DFT results

Q: What does RPBE give for Sn substituting for Cu at the (211) twin boundary in θ-CuAl2 (one solute atom per 0.74 nm²) (remark: not checked against measurements; a lower, rearranged form isn't counted)?
A: The E_seg at the most stable segregation site, relative to a substitutional site in bulk CuAl₂ (negative if bound) is -0.32 eV.

Q: What does r2SCAN+rVV10 give for Si substituting for Al at the coincidence interface of Al-terminated θ-CuAl2(001) with two sheets of graphene (substituting on the most compressed Al site, one solute atom per 1.08 nm², matched at 3:20 surface cells, rotated by 15°, graphene strained by 3.5% and -0.4%) (remark: not checked against measurements; an idealized interface, with no sites tried inside the graphene)?
A: The E_seg relative to a substitutional site in bulk CuAl₂ (negative if bound) is 0.12 eV.

Task: estimate the DFT (r2SCAN) result for S substituting for Cu at the coincidence interface of Al-terminated θ-CuAl2(001) with O-terminated α-quartz SiO2(0001) (substituting for Cu 1.6 Å from the interface plane, one solute atom per 1.08 nm², matched at 3:5 surface cells, rotated by 15°, SiO2 strained by 3.5% and -0.4%) (remark: not checked against measurements; an idealized interface, with no sites tried inside the SiO2; the partner has distorted; the solute relaxes over 1 Å off that site).
Answer: E_seg relative to a substitutional site in bulk CuAl₂ (negative if bound) -1.29 eV

Task: estimate the DFT (r2SCAN) result for Cl substituting for Cu at the metastable form of the coincidence interface of Al-terminated θ-CuAl2(001) with N-terminated WC-type TaN(0001) (substituting on the most compressed Cu site, one solute atom per 1.08 nm², matched at 3:15 surface cells, rotated by 15°, TaN strained by 0.1% and -3.7%) (remark: not checked against measurements; an idealized interface, with no sites tried inside the TaN; the clean interface may be only metastable; a lower structure may exist; the solute relaxes over 1 Å off that site).
Answer: E_seg relative to a substitutional site in bulk CuAl₂ (negative if bound) -0.92 eV

Task: estimate the DFT (r2SCAN) result for S substituting for Cu at the coincidence interface of Al-terminated θ-CuAl2(001) with Ti(0001) (one solute atom per 1.08 nm², matched at 3:15 surface cells, rotated by 15°, Ti strained by 0.1% and -3.6%) (remark: not checked against measurements; an idealized interface, with no sites tried inside the Ti; the partner has distorted; the host has moments that may be an artifact; the interface was relaxed in a higher electronic state; the solute relaxes over 1 Å off that site).
Answer: E_seg at the most stable segregation site, relative to a substitutional site in bulk CuAl₂ (negative if bound) -2.33 eV